First-principles data

V6CoAu (Pm-3) by r2SCAN → electrons per atom (filled shells, V 3d) 4.0, band centre from the Fermi level (filled shells, V 3d) -1.74 eV, electrons per atom (filled shells, Co 3d) 7.8, band centre from the Fermi level (filled shells, Co 3d) -2.36 eV, electrons per atom (filled shells, Au 5d) 9.4, band centre from the Fermi level (filled shells, Au 5d) -6.42 eV
C₃H₁₂BiCl₃N₆S₃ (Cc) by r2SCAN+rVV10 → electrons per atom (filled shells, Cl 3p) 5.6, band centre from the valence band top (filled shells, Cl 3p) -1.85 eV
Ba2 Ga1 La1 Te5 (Cmc2₁) by r2SCAN+rVV10 → electrons per atom (filled shells, Ba 5p) 6.0, band centre from the valence band top (filled shells, Ba 5p) -12.88 eV, electrons per atom (filled shells, La 5d) 1.9, electrons per atom (filled shells, La 4f) 0.2, band centre from the valence band top (filled shells, La 4f) -0.95 eV, electrons per atom (filled shells, Ga 4s) 1.2
B1 Co3 O5 (Pbam) by r2SCAN+U → electrons per atom (filled shells, Co 3d) 7.2, band centre from the valence band top (filled shells, Co 3d) -2.89 eV, electrons per atom (filled shells, B 2p) 1.0, band centre from the valence band top (filled shells, B 2p) -6.13 eV, electrons per atom (filled shells, O 2p) 5.1, band centre from the valence band top (filled shells, O 2p) -4.28 eV